{"compound": "trigonal BO5SiY", "space_group": "#144", "method": "DFT (r2SCAN)", "E_f [eV/atom]": -3.23}
{"compound": "tetragonal CoK2MnO4", "space_group": "#82", "method": "DFT (r2SCAN)", "E_f [eV/atom]": -1.71}
{"compound": "RhBeB", "space_group": "F-43m", "method": "DFT (r2SCAN)", "E_f [eV/atom]": 0.17}
{"compound": "monoclinic Mn2Na3O6Sb", "space_group": "#12", "method": "r²SCAN+U", "E_f [eV/atom]": -1.97}
{"compound": "tetragonal FLi", "space_group": "#136", "experiment": "FLi (rock-salt, Fm-3m): formation enthalpy -146.3 kcal/mol, or -3.172 eV/atom", "method": "DFT (r2SCAN)", "E_f [eV/atom]": -3.13}
{"compound": "monoclinic Br4I2Na3Sc", "space_group": "#15", "method": "r²SCAN+rVV10", "E_f [eV/atom]": -1.71}
{"compound": "cubic antiperovskite Ca3OSi", "method": "DFT (PBE)", "E_f [eV/atom]": -1.47}
{"compound": "triclinic Ba2Br2Ni5O10", "space_group": "#2", "method": "r²SCAN+rVV10", "E_f [eV/atom]": -1.49}
{"compound": "Ruddlesden–Popper La2Li2O10Ti3", "method": "r²SCAN+U", "E_f [eV/atom]": -3.37}
{"compound": "orthorhombic Fe6Li5P6", "space_group": "#35", "method": "DFT (PBEsol)", "E_f [eV/atom]": -0.65}
{"compound": "tetragonal BrEu3F4I", "space_group": "#107", "method": "r²SCAN+rVV10", "E_f [eV/atom]": -3.50}
{"compound": "tetragonal In2N4SnZn", "space_group": "#121", "method": "DFT (r2SCAN)", "E_f [eV/atom]": -0.07}